DFT results

According to DFT (r2SCAN), RhW3B3 (Cmcm, No. 63) has a single-crystal elastic constant C44 of 205 GPa, a single-crystal elastic constant C55 of 230 GPa and a single-crystal elastic constant C66 of 231 GPa.
According to DFT (r2SCAN), Y2NiAl4Si2 (I4/mmm) has a single-crystal elastic constant C11 of 192 GPa, a single-crystal elastic constant C12 of 57.6 GPa, a single-crystal elastic constant C13 of 48.8 GPa, a single-crystal elastic constant C33 of 220 GPa, a single-crystal elastic constant C44 of 66.7 GPa and a single-crystal elastic constant C66 of 78.2 GPa.
At the r²SCAN+rVV10 level, C12H26Cl2N2O4Pd (P-1, No. 2) shows a single-crystal elastic constant C44 of 9.4 GPa, a single-crystal elastic constant C55 of 12.5 GPa, a single-crystal elastic constant C66 of 9.2 GPa, a single-crystal elastic constant C14 of 3.4 GPa, a single-crystal elastic constant C15 of -3.3 GPa and a single-crystal elastic constant C16 of -0.4 GPa.
According to DFT (r2SCAN), In3AgSc4 (P4/mmm, No. 123) has a single-crystal elastic constant C11 of 100 GPa, a single-crystal elastic constant C12 of 56.5 GPa, a single-crystal elastic constant C13 of 65.8 GPa, a single-crystal elastic constant C33 of 97.5 GPa, a single-crystal elastic constant C44 of 60.1 GPa and a single-crystal elastic constant C66 of 51.7 GPa.